{"compound": "tetragonal Sc3ZrAs2", "space_group": "P-4m2, #115", "method": "MS0", "formation energy [eV per atom]": -0.98}
{"compound": "triclinic AuTeH", "space_group": "P-1, #2", "method": "SCAN", "remark": "doubtful: it includes the strain energy of another functional's geometry", "formation energy [eV per atom]": -0.09}
{"compound": "monoclinic ordered In0.5Ga0.5As0.25Sb0.5P0.25", "space_group": "Pm, #6", "method": "PET-OMat-S (machine-learned potential)", "formation energy [eV per atom]": -0.16}
{"compound": "rhombohedral ordered Sn0.5Ge0.5S0.25Te0.75", "space_group": "R3m, #160", "method": "LAK", "remark": "doubtful: it includes the strain energy of another functional's geometry", "formation energy [eV per atom]": -0.09}
{"compound": "triclinic Ag2GaBTeSe3", "space_group": "P1, #1", "method": "PBEsol+D3", "formation energy [eV per atom]": -0.17}
{"compound": "CaAuF5", "space_group": "P-1", "method": "SevenNet-l3i5 (machine-learned potential)", "formation energy [eV per atom]": -2.31}
{"compound": "cubic Ti3InB", "space_group": "Pm-3m, #221", "method": "r²SCAN", "formation energy [eV per atom]": -0.48}
{"compound": "NiAs-type BeTe", "space_group": "P63/mmc, #194", "method": "r2SCAN+D3(BJ)", "formation energy [eV per atom]": 0.09}
{"compound": "tetragonal CaScTaAu2", "space_group": "I-4m2, #119", "method": "HSE", "formation energy [eV per atom]": -0.12}
{"compound": "hexagonal Mo3Rh2Ni", "space_group": "P-6m2, #187", "method": "RPA@r2SCAN", "formation energy [eV per atom]": 0.01}
{"compound": "tetragonal POBr", "space_group": "P4/nmm, #129", "method": "rev-vdW-DF2", "formation energy [eV per atom]": -0.66}
{"compound": "trigonal TiSSe", "space_group": "P-3m1, #164", "method": "vdW-DF3-opt2", "formation energy [eV per atom]": -1.35}
{"compound": "tetragonal ZnMnSn", "space_group": "P4/nmm, #129", "method": "TM", "remark": "not the ground state; doubtful: it includes the strain energy of another functional's geometry", "formation energy [eV per atom]": -0.03}
{"compound": "tetragonal CuZn2GaTe4", "space_group": "I-42m, #121", "method": "HSE", "remark": "doubtful: it includes the strain energy of another functional's geometry", "formation energy [eV per atom]": -0.52}
{"compound": "KBiS2", "space_group": "P-3m1", "method": "GGA-PBEsol", "formation energy [eV per atom]": -0.81}
{"compound": "orthorhombic HfTaWMo", "space_group": "Pmmm, #47", "method": "HSE", "formation energy [eV per atom]": 0.08}
{"compound": "tetragonal LaPtZnAl2", "space_group": "I4mm, #107", "method": "SevenNet-l3i5 (machine-learned potential)", "formation energy [eV per atom]": -0.84}
{"compound": "monoclinic ZrSeS4", "space_group": "P2/m, #10", "method": "optB88-vdW", "formation energy [eV per atom]": -0.92}
{"compound": "rhombohedral TlAsS2", "space_group": "R3m, #160", "method": "RPA@r2SCAN", "formation energy [eV per atom]": -0.27}
{"compound": "Hf2GeN", "space_group": "P63/mmc", "method": "HSE", "formation energy [eV per atom]": -1.13}
{"compound": "CdSe", "space_group": "P63/mmc", "method": "PET-OMat-S (machine-learned potential)", "formation energy [eV per atom]": -0.45, "lab value": "CdSe (α, P63mc): formation enthalpy -143.1 kJ/mol (298.15 K, selected value from second and third law evaluations, vapour pressure and EMF)"}
{"compound": "orthorhombic TaTi3Si8", "space_group": "C222, #21", "method": "r²SCAN", "formation energy [eV per atom]": -0.52}
{"compound": "rhombohedral Cd7S2Se2Te3", "space_group": "R3m, #160", "method": "PET-OMat-S+D3(BJ) (machine-learned potential)", "formation energy [eV per atom]": -0.47}
{"compound": "hexagonal YAgGe", "space_group": "P63mc, #186", "method": "RPA@r2SCAN", "remark": "doubtful: it includes the strain energy of another functional's geometry", "formation energy [eV per atom]": -0.68}
{"compound": "TaZr3", "space_group": "Pmm2", "method": "GGA-PBEsol", "formation energy [eV per atom]": 0.13}
{"compound": "tetragonal MoRh6Al", "space_group": "P4/mmm, #123", "method": "r2SCAN+SOC", "formation energy [eV per atom]": -0.42}
{"compound": "TaAlCu4", "space_group": "F-43m", "method": "GGA-PBEsol", "formation energy [eV per atom]": 0.04}
{"compound": "TaIrGa5", "space_group": "P4/mmm", "method": "HSE", "formation energy [eV per atom]": -0.26}
{"compound": "tetragonal Ba2YO3F", "space_group": "P4/nmm, #129", "method": "AM05", "remark": "doubtful: it includes the strain energy of another functional's geometry", "formation energy [eV per atom]": -3.34}
{"compound": "Cd3AsClI2", "space_group": "Pm", "method": "MACE-MPA-0 (machine-learned potential)", "formation energy [eV per atom]": -0.64}
{"compound": "cubic ordered CoSn1.5Ge0.5", "space_group": "Pn-3m, #224", "method": "SevenNet-0 (machine-learned potential)", "formation energy [eV per atom]": -0.07}
{"compound": "HfNb3Mo2N6", "space_group": "P3m1", "method": "r²SCAN", "formation energy [eV per atom]": -1.00}